We ran r2SCAN on a dilute Cu solute in W2C [Pbcn] (remark: it replaces W) and found that its enthalpy of dissolution per solute atom at saturation is 1.35 eV and its solute misfit volume is -1.4 Å³ per solute atom. When a dilute Ga solute in RuIr₃O₈ [Immm] is calculated with r2SCAN (remark: it replaces Ru), the enthalpy of dissolution per solute atom at saturation is 0.26 eV and the solute misfit volume is -1.5 Å³ per solute atom. We ran r2SCAN on a dilute Ba solute in L12 Ni3Ge [Pm-3m] (remark: it replaces Ge) and found that its enthalpy of dissolution per solute atom at saturation is 4.80 eV and its solute misfit volume is 16.5 Å³ per solute atom. When a dilute Y solute in Cu₃Ag [P4/mmm] is calculated with r2SCAN (remark: it replaces Ag), the enthalpy of dissolution per solute atom at saturation is 1.22 eV and the solute misfit volume is 10.5 Å³ per solute atom. We ran r2SCAN on a dilute Ni solute in ErCd₃ [Cmcm] (remark: it replaces Cd) and found that its enthalpy of dissolution per solute atom at saturation is 0.83 eV and its solute misfit volume is -11.3 Å³ per solute atom. We ran r2SCAN on a dilute Sb solute in nickel digermanide [Cmce] (remark: it replaces Ge) and found that its enthalpy of dissolution per solute atom at saturation is 0.54 eV and its solute misfit volume is 9.5 Å³ per solute atom. We ran r2SCAN on a dilute Ti solute in MnGaGe [P4/nmm] (remark: it replaces Mn) and found that its enthalpy of dissolution per solute atom at saturation is 0.09 eV, its solute misfit volume is 2.9 Å³ per solute atom and its impurity magnetic moment is 0.3 Bohr magnetons. When a dilute Sn solute in ThPtGa [P6̄2m] is calculated with r2SCAN (remark: it replaces Ga), the enthalpy of dissolution per solute atom at saturation is 0.38 eV and the solute misfit volume is 7.2 Å³ per solute atom. We ran r2SCAN on a dilute P solute in Mn₃IrGe [P2₁3] (remark: it replaces Ge) and found that its enthalpy of dissolution per solute atom at saturation is 0.72 eV and its solute misfit volume is -4.4 Å³ per solute atom. We ran r²SCAN+rVV10 on a dilute W solute in pyrite-type PtBi2 [Pa-3] (remark: it replaces Bi) and found that its enthalpy of dissolution per solute atom at saturation is 3.07 eV and its solute misfit volume is -6.0 Å³ per solute atom. We ran r2SCAN on a dilute Ir solute in Co3B [Pnma] (remark: it replaces Co) and found that its enthalpy of dissolution per solute atom at saturation is 0.02 eV, its solute misfit volume is 4.4 Å³ per solute atom and its impurity magnetic moment is 0.3 Bohr magnetons. When a dilute Al solute in L21 ScPd₂Ga is calculated with r2SCAN (remark: it replaces Ga), the enthalpy of dissolution per solute atom at saturation is -0.01 eV and the solute misfit volume is 0.3 Å³ per solute atom.